Task: estimate the GW (G0W0 from r2SCAN) result for ordered In$_{0.8}$Ga$_{0.2}$P$_{0.8}$Sb$_{0.2}$ (space group Imm2, no. 44) (at p = 4.5 GPa).
Answer: calculated band-gap energy 1.16 eV

Q: What does hybrid DFT (HSE06) give for Y2Zr2PbSb (space group Imma)?
A: The formation energy is -0.78 eV atom⁻¹.

Task: estimate the DFT (r2SCAN) result for CaPbTi$_{2}$O$_{6}$ (calcium lead titanium oxide) (space group P4mm, no. 99).
Answer: atomic volume 12.3 Å³ per atom

Task: estimate the DFT (PBEsol) result for the V-Nb compound V$_{3}$Nb$_{5}$ (space group P4/mmm, no. 123) (fixed V$_{3}$Mo$_{5}$ cell).
Answer: electronic DOS in a window of about ±0.2 eV centered on the Fermi energy 1.432 states/eV per atom

Task: estimate the DFT (PBEsol) result for ordered Li$_{2}$Sn$_{0.5}$Si$_{0.5}$S$_{3}$ (space group Cm, no. 8) (remark: doubtful).
Answer: hole effective mass m$_{h}$* harmonically averaged over directions 1.462 m_0

Q: What does DFT (PBEsol) give for Nb$_{4}$N$_{5}$ (niobium nitride) (space group I4/m, no. 87) (+1.5% [100] uniaxial strain)?
A: The calculated band-gap energy is 0.00 eV.

Q: What does MACE-MPA-0 (machine-learned potential) give for the Ir-Co-Ni compound Ir$_{2}$CoNi (space group C2/m, no. 12)?
A: The atomic volume is 13.0 Å³ per atom.

Task: estimate the DFT (r2SCAN) result for RuNi (space group P-3m1).
Answer: basal-plane resistivity scaling figure of merit (ρ$_{0λ}$) 5.922 10⁻¹⁶ Ω m² and out-of-plane (c-axis) ρλ product 5.204 10⁻¹⁶ Ω m²